MgCdZr2Ni4In2 (Amm2) by PBEsol → D_calc 7.871 g/cm^3, mean nearest-neighbour (NN) spacing 2.576 Å, a-axis lattice constant 3.443 Å, lattice constant b 9.624 Å, lattice parameter c 9.977 Å, avg. distance from Mg to its 6 NNs 2.699 Å
K3SbS4 (I-43m, cubic) by r2SCAN → D_calc 2.621 g/cm^3, mean nearest-neighbour (NN) spacing 2.661 Å, a-axis lattice constant 7.750 Å, avg. distance from K to its 4 NNs 3.166 Å
InAlGa3Sb5 (Pm, monoclinic) by PBEsol → D_calc 5.314 g/cm^3, mean nearest-neighbour (NN) spacing 2.665 Å, avg. distance from Ga to its 4 NNs 2.668 Å, avg. distance from Al to its 4 NNs 2.680 Å
Si2Sb3AsO14 (P3, trigonal) by r2SCAN → D_calc 4.224 g/cm^3, mean nearest-neighbour (NN) spacing 1.775 Å, a-axis lattice constant 4.998 Å, lattice parameter c 13.09 Å, avg. distance from Sb to its 4 NNs 1.874 Å, avg. distance from As to its 4 NNs 1.700 Å